r2SCAN run on GaMo₂Ti (#225) finished: mean atomic volume = 15 Å³/atom
r2SCAN run on ZnAl2SiO6 (P21/c) finished: formation energy = -2.8 eV per atom
r2SCAN run on Ge₂ON₂ (#36) finished: net magnetization = 0.0 μB per atom
r2SCAN run on AgPS4 (P-1) finished: ion-clamped dielectric constant (r²SCAN) = 7.55
HSE06 run on Cs2MgGe4 (Imm2) finished: calculated direct band gap = 2.19 eV, calculated band gap including spin-orbit coupling = 1.73 eV
r2SCAN+U+rVV10 run on CoWO₇Se (#59) finished: mean atomic volume = 13 Å³/atom
r2SCAN run on Ni₇B (#127) (remark: the magnetic order is undecided) finished: maximum local magnetic moment = 0.82 μ_B, magnetization = 0.53 T, abs((N_↑ − N_↓)/(N_↑ + N_↓)) at EF = 60 %, energy advantage of parallel spin alignment over the best alternative arrangement = 0.0 meV per magnetic atom
r2SCAN run on Ca₄LiB₃N₆(310) (#229) finished: surface energy = 1.4 J m-2